[optB86b-vdW] AsAuTe4 in No. 12, +1.5% uniaxial strain along [100]: D(E) averaged from about 0.2 eV below to about 0.2 eV above E_F = 0.506 states/eV per atom
[MS2] CGe3Pb2Zr2 in No. 25: D(E) averaged from about 0.2 eV below to about 0.2 eV above E_F = 0.557 states/eV per atom
[MS-PBEl] hcp Ru in No. 194, -1% uniaxial strain along [1-100]: D(E) averaged from about 0.2 eV below to about 0.2 eV above E_F = 0.755 states/eV per atom, mean magnitude of the group velocity on the Fermi surface = 6.778 10⁵ m/s, E_strain = 2.510 meV atom⁻¹, longitudinal stress in uniaxial tension (+) or compression (−) = -5.802 GPa
[SCAN] PtRh2Ti3 in No. 123: D(E) averaged from about 0.2 eV below to about 0.2 eV above E_F = 1.054 states/eV per atom